{"compound": "the reaction Co(CO)4* → Co(CO)3* + CO* on Si-terminated CoSi2(111) precovered with 3.6 CO per nm²", "system": "1.12 nm² cell", "method": "harmonic transition-state theory on RPBE//rev-vdW-DF2", "remark": "the barrier may be far too high, as the top wasn't joined to the reactant; no saddle, as the path falls straight to the products; may be too fast, as any rise to the separated fragments isn't counted", "log10 of the forward rate constant in s⁻¹ at 200 °C": 8.0, "log10 of the forward rate constant in s⁻¹ at 300 °C": 8.9, "log10 of the forward rate constant in s⁻¹ at 400 °C": 9.5, "log₁₀ of the reaction probability per gas-surface collision at 300 °C, without blocking by the layer": -9.5}